When Fe$_{15}$GaGe$_{4}$(100) surface (P4/mmm) is calculated with r²SCAN, the surface energy is 2.10 J/m2.
We ran r2SCAN+rVV10 on yttrium zirconate pyrochlore(110) surface and found that its surface energy is 1.54 J/m2.
When GaSn$_{15}$O$_{32}$(011) surface (Fmmm) is calculated with r²SCAN, the surface energy is 1.38 J/m2.
We ran r²SCAN on Nb$_{6}$GeSb(210) surface (Pm$\bar{3}$) and found that its surface energy is 2.09 J/m2.
When the (112) surface of Cu2MgGeSe4 (I-4) is calculated with r²SCAN (remark: may be polar), the surface energy is 0.52 J/m2.
When Mg$_{3}$Al$_{2}$N$_{4}$(100) surface (C2/c) is calculated with r²SCAN, the surface energy is 1.24 J/m2.
We ran r2SCAN+rVV10 on TiSi$_{2}$O$_{6}$(111) surface (C2/c) and found that its surface energy is 1.42 J/m2.
When Ba$_{11}$Sr$_{4}$MgO$_{16}$(301) surface (I4/mmm) is calculated with r²SCAN, the surface energy is 0.50 J/m2.
We ran r²SCAN on In$_{4}$GeS$_{4}$(110) surface (Pa$\bar{3}$) and found that its surface energy is 0.66 J/m2.
When Ni$_{2}$HfSb(10$\bar{1}$1) surface (P6$_{3}$/mmc) (spin-paired calculation) is calculated with r2SCAN+rVV10, the surface energy is 2.06 J/m2.
When the (100) facet of nickel aluminum oxide (NiAl$_{2}$O$_{4}$) (Imma) is calculated with r²SCAN, the surface energy is 1.76 J/m2.
We ran r²SCAN on ThTa$_{2}$O$_{7}$(401) surface (C2/m) and found that its surface energy is 0.96 J/m2.
When Y$_{3}$SnC(310) surface (Pm$\bar{3}$m) is calculated with r²SCAN, the surface energy is 1.34 J/m2.
When CoIn$_{4}$(110) surface (P4/mmm) (spin-paired calculation) is calculated with r²SCAN, the surface energy is 0.88 J/m2.
When the (111) surface of LaPd (Cmcm) is calculated with r²SCAN, the surface energy is 0.87 J/m2.
When ScBe$_{5}$(20$\bar{2}$1) surface (P6/mmm) is calculated with r²SCAN, the surface energy is 2.47 J/m2.
We ran r²SCAN on AuV$_{47}$N$_{24}$(021) surface (Cm) and found that its surface energy is 2.70 J/m2.
We ran r2SCAN+rVV10 on the (21-30) surface of CaAl5 (P6/mmm) and found that its surface energy is 1.05 J/m2.
When Be$_{32}$Se$_{31}$Cl(110) surface (P$\bar{4}$3m) is calculated with r²SCAN, the surface energy is 0.52 J/m2.
We ran r²SCAN on Ca$_{3}$AsN(110) surface (Pm$\bar{3}$m) (remark: may be polar) and found that its surface energy is 1.76 J/m2.
When the (101) surface of VMnB3 (Cmcm) is calculated with r²SCAN, the surface energy is 2.61 J/m2.
We ran r2SCAN+rVV10 on 4Hb-tantalum(IV) sulfide(0001) surface and found that its surface energy is 0.21 J/m2.
We ran r²SCAN on the (101) surface of stannite Cu2HgSiTe4 (I-42m) and found that its surface energy is 0.35 J/m2.
When the (112) surface of NiRhSn4 (P4/mmm) (no spin) is calculated with r²SCAN, the surface energy is 0.85 J/m2.